Calculated properties

* film of P-3m1 La2O2S(0001) on Cmcm La3TaO7(110): r2SCAN+rVV10 work of separation W_sep 1.03 J m-2, shortest distance across the interface 2.28 angstrom, interface dipole Δ 1.37 eV
* film of Fm-3m Al(100) on P4/mmm BaNb4O6(001): r2SCAN+rVV10 work of separation W_sep 1.21 J m-2, shortest distance across the interface 1.95 angstrom, contact potential difference V_CPD 1.21 eV
* P42/nmc HfO2(101) on R-3m RbLaO2(0001): r2SCAN+rVV10 work of separation W_sep 0.273 J m-2, shortest distance across the interface 3.12 angstrom, interface dipole Δ 0.695 eV
* film of I41/amd MoB(001) on Fm-3m TiC(100), fit 2: r2SCAN+rVV10 work of separation W_sep 3.37 J m-2, shortest distance across the interface 1.64 angstrom, contact potential difference V_CPD 0.125 eV
* film of P63/mmc BN(0001) on P63/mmc MgMoN2(0001): r2SCAN+rVV10 work of separation W_sep 0.182 J m-2, shortest distance across the interface 2.54 angstrom, interface dipole Δ -1.39 eV
* film of P-3m1 TiTe2(0001) on F-43m ScAuSn(110): r2SCAN+rVV10 (remark: this method failed a lab check: work of separation) work of separation W_sep 0.957 J m-2
* film of P-3m1 SrMg2Sb2(10-11) on Pnma Ca2Ge(100): r2SCAN+rVV10 work of separation W_sep 1.02 J m-2, shortest distance across the interface 2.73 angstrom, interface dipole Δ 1.03 eV
* film of P63/mmc MnBi(10-10) on Pm-3m RuAl(110): r2SCAN+rVV10 work of separation W_sep 2.19 J m-2, shortest distance across the interface 2.71 angstrom, contact potential difference V_CPD -0.402 eV
* film of Pnma CaSnO3(010) on I4/mmm K2HgO2(001): r2SCAN+rVV10 work of separation W_sep 1.40 J m-2, shortest distance across the interface 2.31 angstrom, interface dipole Δ 4.33 eV
* film of Fm-3m TaC(100) on P213 CoSi(100): r2SCAN+rVV10 work of separation W_sep 2.84 J m-2, shortest distance across the interface 1.99 angstrom, contact potential difference V_CPD -1.05 eV
* film of Fm-3m LiH(100) on P21/c NdS2(100): r2SCAN+rVV10 work of separation W_sep 0.298 J m-2, shortest distance across the interface 2.84 angstrom, interface dipole Δ -0.354 eV
* film of Cmcm SnSe(010) on P42/mnm SnO2(110), fit 3: r2SCAN+rVV10 work of separation W_sep 0.832 J m-2, shortest distance across the interface 2.23 angstrom, interface dipole Δ -1.46 eV
* film of P-3m1 La2O2S(01-11) on P42/mnm SnO2(100): r2SCAN+rVV10 work of separation W_sep 0.878 J m-2, shortest distance across the interface 2.02 angstrom, interface dipole Δ -1.26 eV
* film of Fm-3m Au(100) on I4/mmm Rb2HgO2(001), fit 2: r2SCAN+rVV10 (remark: this method failed a lab check: work of separation) work of separation W_sep 0.409 J m-2
* film of P-4m2 CdZnTe2(100) [zincblende (110)] on I-42d CuGaS2(110), fit 2: r2SCAN+rVV10 work of separation W_sep 0.325 J m-2, shortest distance across the interface 2.61 angstrom, interface dipole Δ -0.339 eV
* Im-3m Li(110) on P6/mmm NbAu2(11-20), fit 2: r2SCAN+rVV10 work of separation W_sep 2.62 J m-2, shortest distance across the interface 2.56 angstrom, contact potential difference V_CPD -1.80 eV